At the HSE06+D3(BJ) level, PbZnSeTe (R3m, rhombohedral) shows a calculated E$_{gap}$ of 1.1 eV.
At the DFT-PBEsol level, Pt$_2$GeSi (P2$_1$/m, monoclinic) (+0.5% isotropic strain within the (001) plane) shows a first-shell Pt bond distance (max.) of 3.068 Å and an out-of-plane strain normal to (001) of -0.523 %.